First-principles data

HSE06 run on 4H-silicon carbide (#186), Ir_i, 4H polytype, charge +2, spin 1/2, about Cs symmetry, nucleus: Si with 4 C at 1.87 to 1.88 Å, 3.76 Å from the atom with the most spin (remark: this charge is never the stable one; sensitive to the k-mesh) finished: atomic spin population (Voronoi partitioning) = 0.022 electrons, spin-up minus spin-down s occupation in the atom's PAW sphere = 0.002 electrons, local p-channel spin population (PAW-sphere projection) = 0.004 electrons, atomic d spin population ρ_d (PAW sphere) = 0.005 electrons